Compound & Space group & Functional & Remark & ΔH_mix relative to HgS (F-43m) and PbS (F-43m) [meV/atom] \\
\hline
mercury lead sulfide Hg₃PbS₄ & P-43m & TPSS & doubtful: the cell and its end members may not have kept one structure & 17.32 \\